First-principles data

| Compound | Space group | Theory | Result |
|---|---|---|---|
| Tl2UTe3O12 | R-3m, no. 166 | DFT-r2SCAN | field gradient Vzz (Tl) 0.18 ×10²¹ V/m²; field gradient's asymmetry (Tl) 0.08; field gradient Vzz (Te) -11.7 ×10²¹ V/m²; field gradient's asymmetry (Te) 0.45 |
| bismuth manganese oxide (Bi3MnO7) | Pm, no. 6 | r²SCAN+U | field gradient Vzz (Mn) -3.11 ×10²¹ V/m²; field gradient's asymmetry (Mn) 0.39; quadrupole coupling size (Mn) 24.8 MHz; highest NQR line (Mn) 7.23 MHz |
| Sr(OH)F | Pmn21 | DFT-r2SCAN | field gradient Vzz (F) 0.25 ×10²¹ V/m²; field gradient's asymmetry (F) 0.37 |
| C12H26Br2N2O2 | P-1, no. 2 | r²SCAN+rVV10 | field gradient Vzz (O) -16.8 ×10²¹ V/m²; field gradient's asymmetry (O) 0.87; quadrupole coupling size (O) 10.4 MHz; highest NQR line (O) 2.82 MHz; field gradient Vzz (N) 2.18 ×10²¹ V/m²; field gradient's asymmetry (N) 0.89 |
| monoclinic CsHSO4 | - | DFT-r2SCAN | field gradient Vzz (Cs) 2.64 ×10²¹ V/m²; field gradient's asymmetry (Cs) 0.85; quadrupole coupling size (Cs) 0.219 MHz; highest NQR line (Cs) 0.043 MHz; field gradient Vzz (H) 2.32 ×10²¹ V/m²; field gradient's asymmetry (H) 0.17 |
| intermetallic Ba2In4GaAl3 | P-4m2, no. 115 | DFT-r2SCAN | field gradient Vzz (Ba) 3.18 ×10²¹ V/m²; field gradient's asymmetry (Ba) 0.23; quadrupole coupling size (Ba) 18.1 MHz; highest NQR line (Ba) 9.15 MHz; field gradient Vzz (Ga) -6.32 ×10²¹ V/m²; field gradient's asymmetry (Ga) 0.00 |
| cesium barium mercury bromide (Cs2BaHgBr6) | P21/c, no. 14 | r²SCAN+rVV10 | field gradient Vzz (Cs) -2.80 ×10²¹ V/m²; field gradient's asymmetry (Cs) 0.83; quadrupole coupling size (Cs) 0.232 MHz; highest NQR line (Cs) 0.046 MHz; field gradient Vzz (Ba) 1.60 ×10²¹ V/m²; field gradient's asymmetry (Ba) 0.78 |
| intermetallic LaYPt2Ga2 | P-3m1, no. 164 | DFT-r2SCAN | field gradient Vzz (Ga) 15.8 ×10²¹ V/m²; field gradient's asymmetry (Ga) 0.00; quadrupole coupling size (Ga) 65.5 MHz; highest NQR line (Ga) 32.7 MHz |
| cesium lithium hafnium selenide (CsLiHfSe3) | Cmcm, no. 63 | r²SCAN+rVV10 | field gradient Vzz (Cs) 9.03 ×10²¹ V/m²; field gradient's asymmetry (Cs) 0.27; quadrupole coupling size (Cs) 0.749 MHz; highest NQR line (Cs) 0.159 MHz; field gradient Vzz (Li) -0.019 ×10²¹ V/m²; field gradient's asymmetry (Li) 0.08 |
| Ca2Fe2CP2 | C2/m, no. 12 | DFT-r2SCAN | field gradient Vzz (C) -2.93 ×10²¹ V/m²; field gradient's asymmetry (C) 0.19; field gradient Vzz (P) 2.95 ×10²¹ V/m²; field gradient's asymmetry (P) 0.29 |
| intermetallic YMg4Au2 | P42/mnm, no. 136 | DFT-r2SCAN | field gradient Vzz (Y) 6.64 ×10²¹ V/m²; field gradient's asymmetry (Y) 0.05; field gradient Vzz (Mg) -1.06 ×10²¹ V/m²; field gradient's asymmetry (Mg) 0.86; quadrupole coupling size (Mg) 5.11 MHz; highest NQR line (Mg) 1.38 MHz |
| KMnAsCl6 | P312, no. 149 | r²SCAN+U+rVV10 | field gradient Vzz (K) -0.72 ×10²¹ V/m²; field gradient's asymmetry (K) 0.00; quadrupole coupling size (K) 1.05 MHz; highest NQR line (K) 0.524 MHz; field gradient Vzz (Mn) 0.24 ×10²¹ V/m²; field gradient's asymmetry (Mn) 0.00 |
| La5Si2As2 | Cmce | r²SCAN+rVV10 | field gradient Vzz (Si) 3.05 ×10²¹ V/m²; field gradient's asymmetry (Si) 0.09; field gradient Vzz (As) 3.11 ×10²¹ V/m²; field gradient's asymmetry (As) 1; quadrupole coupling size (As) 23.4 MHz; highest NQR line (As) 13.5 MHz |
| Ce2VO2Se2 | C2/m, no. 12 | DFT-r2SCAN | field gradient Vzz (V) -6.84 ×10²¹ V/m²; field gradient's asymmetry (V) 0.08; quadrupole coupling size (V) 8.60 MHz; highest NQR line (V) 1.84 MHz; field gradient Vzz (O) 1.71 ×10²¹ V/m²; field gradient's asymmetry (O) 0.26 |
| YZr3C2S2 | P3m1, no. 156 | DFT-r2SCAN | field gradient Vzz (Y) -1.56 ×10²¹ V/m²; field gradient's asymmetry (Y) 0.00 |
| strontium silver nitride (Sr2AgN) | R3m, no. 160 | r²SCAN+rVV10 | field gradient Vzz (Ag) 6.56 ×10²¹ V/m²; field gradient's asymmetry (Ag) 0.00; field gradient Vzz (N) 1.28 ×10²¹ V/m²; field gradient's asymmetry (N) 0.00; quadrupole coupling size (N) 0.633 MHz; highest NQR line (N) 0.475 MHz |
| intermetallic TiMnGa | P63/mmc, no. 194 | DFT-r2SCAN | field gradient Vzz (Ti) -1.45 ×10²¹ V/m²; field gradient's asymmetry (Ti) 0.00; quadrupole coupling size (Ti) 8.67 MHz; highest NQR line (Ti) 1.86 MHz; field gradient Vzz (Mn) 6.37 ×10²¹ V/m²; field gradient's asymmetry (Mn) 0.00 |
| Ti4In3Al | P4/mmm | DFT-r2SCAN | field gradient Vzz (Al) -2.49 ×10²¹ V/m²; field gradient's asymmetry (Al) 0.04; quadrupole coupling size (Al) 8.81 MHz; highest NQR line (Al) 2.64 MHz |
| Rb4CoO4 | P42/nmc | r²SCAN+U | field gradient Vzz (Rb) 4.62 ×10²¹ V/m²; field gradient's asymmetry (Rb) 0.56; quadrupole coupling size (Rb) 14.9 MHz; highest NQR line (Rb) 7.83 MHz; field gradient Vzz (Co) 0.10 ×10²¹ V/m²; field gradient's asymmetry (Co) 0.00 |
| cobalt chromium telluride (CoCrTe6) | R-3, no. 148 | DFT-r2SCAN | field gradient Vzz (Co) 0.71 ×10²¹ V/m²; field gradient's asymmetry (Co) 0.17; quadrupole coupling size (Co) 7.16 MHz; highest NQR line (Co) 1.53 MHz; field gradient Vzz (Cr) 0.35 ×10²¹ V/m²; field gradient's asymmetry (Cr) 0.65 |
| AgCuAs2O6 | C2/c | DFT-r2SCAN | field gradient Vzz (Ag) 5.76 ×10²¹ V/m²; field gradient's asymmetry (Ag) 0.97; field gradient Vzz (Cu) -5.80 ×10²¹ V/m²; field gradient's asymmetry (Cu) 0.10; quadrupole coupling size (Cu) 30.9 MHz; highest NQR line (Cu) 15.5 MHz |
| Y2NiMnO6 | P21/c | r²SCAN+U | field gradient Vzz (Y) -7.15 ×10²¹ V/m²; field gradient's asymmetry (Y) 0.28; field gradient Vzz (Ni) -1.60 ×10²¹ V/m²; field gradient's asymmetry (Ni) 0.54; quadrupole coupling size (Ni) 6.27 MHz; highest NQR line (Ni) 3.28 MHz |
| thallium erbium bismuth sulfide (Tl2ErBiS4) | P2/m, no. 10 | r²SCAN+rVV10 | field gradient Vzz (Bi) 3.87 ×10²¹ V/m²; field gradient's asymmetry (Bi) 0.07; quadrupole coupling size (Bi) 39.5 MHz; highest NQR line (Bi) 6.58 MHz |
| NbPt5Zn | P4/mmm | DFT-r2SCAN | field gradient Vzz (Nb) -2.81 ×10²¹ V/m²; field gradient's asymmetry (Nb) 0.00; quadrupole coupling size (Nb) 21.8 MHz; highest NQR line (Nb) 3.63 MHz; field gradient Vzz (Zn) -0.31 ×10²¹ V/m²; field gradient's asymmetry (Zn) 0.00 |